InSi18As6 (P-31m) by r²SCAN => modulus of elasticity in shear 23 GPa, Young's modulus of elasticity 56 GPa
Ru4SrO12 (P2/m, #10) by r²SCAN => surface energy weighted by Wulff facet area fractions 0.25 J/m², Wulff area fraction of the main facet family 41 %, equilibrium morphology flatness 1.62, elongation of the crystal's equilibrium form 1.19, Wulff shape sphericity Ψ 0.85, energy of formation of a 5 nm nanocrystal -1.176 eV per atom
BiGaB2O6 (R-3, #148) by HSE06 (remark: with spin-orbit coupling) => energy relative to competing phases 33 meV atom⁻¹
Sc3Co7Ni5 (Fm-3m) by r²SCAN => modulus of elasticity in shear 66 GPa, Young's modulus of elasticity 173 GPa